{"formula": "Ti2CN", "sg": "P4/mmm, no. 123", "case": "at 6 GPa", "xc": "LAK", "density of electronic states g(E) within roughly 0.2 eV on either side of the Fermi level [states/eV per atom]": 0.301, "Fermi velocity averaged over the Fermi surface [10⁵ m/s]": 6.358}
{"formula": "InBAs2", "sg": "P-4m2", "case": "+1.5% biaxial strain in the (001) plane", "xc": "PBEsol+D3(BJ)", "density of electronic states g(E) within roughly 0.2 eV on either side of the Fermi level [states/eV per atom]": 0.038, "strain energy [meV atom⁻¹]": 3.366, "mean in-plane stress (negative in compression) [GPa]": 1.959}